{"compound": "Sr2TiPbO6", "space_group": "Fm-3m", "method": "DFT-LDA", "electron effective mass [m0]": 0.38}
{"compound": "Cs3TeO3F3", "space_group": "R3", "method": "DFT (PBEsol)", "low-frequency dielectric constant": 9.7}
{"compound": "Cs2VMnF6", "space_group": "Fm-3m", "system": "on the lattice of Rb2VMnF6", "method": "r2SCAN meta-GGA", "remark": "without LO-TO splitting", "ω_max(Γ) [cm-1]": 487}
{"compound": "cubic spinel MgV2O4", "system": "+0.8% uniaxial strain along [001]", "method": "DFT-LDA", "remark": "not the ground state", "total magnetic moment per atom [μB per atom]": 0.55}